According to LAK on r2SCAN geometries, P-4m2 GaAlAs₂ with 3.4×10²⁰ Si atoms/cm³ occupying 1.56% of the As positions (chemically ordered alloy, periodic neutral impurities, r2SCAN lattice of the undoped host, spin-orbit coupling neglected) (remark: not checked against measurements) has a shift of the valence band edge on doping (aligned at the host's cores) of 0.089 eV, a spectral weight kept by the valence band edge of 89 %, a share of the valence band edge on Si of 5.0 %, a shift of the conduction band edge on doping (aligned at the host's cores) of 0.028 eV, a spectral weight kept by the conduction band edge of 99 % and a share of the conduction band edge on Si of 0.2 %.
At the r2SCAN level, a Zn atom (bonded to 4 O; 3.37 Å from the defect) at interstitial H (charge -1; as H on metal; nearest metals Zn at 1.6 Å, Zn at 2.4 Å, Zn at 2.4 Å, Zn at 2.7 Å and Zn at 3.2 Å) in amorphous In-Zn oxide (In:Zn = 1:3) (remark: not checked against measurements; a learned potential made the glass; usually not the lowest form at this charge; includes a lasting rearrangement of the glass; without the cell's charged background, about 0.2 eV higher per unit of positive charge; with the core hole its sign may differ) shows an initial-state Zn 1s binding-energy shift (relative to its element's mean in the defect-free film) of 0.18 eV and an initial-state Zn 1s binding-energy shift (relative to the same atom without the defect) of 0.11 eV.